DFT results

cyclo[CH₂CH₂CH₂CHCH]* on Ir(211) was studied in optB88-vdW//rev-vdW-DF2 (remark: the same calculation in rev-vdW-DF2 missed its lab check), where its Ead (negative = bound) equals -2.13 eV and its formation energy w.r.t. CH₄(g) + H₂(g) equals 2.67 eV.
the reaction HN(CH3)2* → N(CH3)2* + H* on Al/Ir-terminated IrAl(110) was studied in rev-vdW-DF2, where its dTS(N-H), breaking bond equals 1.63 Å, its imaginary frequency of the transition state (magnitude, rigid slab) equals 546 cm-1, its total net Bader charge of the adsorbed species in the TS geometry equals -0.46 e and its E_ZPE(TS) − E_ZPE(IS) equals -0.25 eV.